1. orthorhombic ordered GaAl2O5 in Pnnm: HSE calculated band-gap energy 5.66 eV
2. tetragonal Ta2CoAl8 in P4/mmm: r²SCAN formation energy per atom -0.26 eV/atom
3. Al2Ge4O11 in P-1: r²SCAN electronic dielectric permittivity ε_el (r2SCAN meta-GGA) 3.50
4. hexagonal Hf9W4Se in P6_3/mmc: r²SCAN spectral width of the hyperbolic region 0.00 eV, chroma in the L*a*b* color space 5, color coordinate L* 78.1, CIE a* -1, yellowness (b*) 5, minimum ħω_p over polarizations 2.03 eV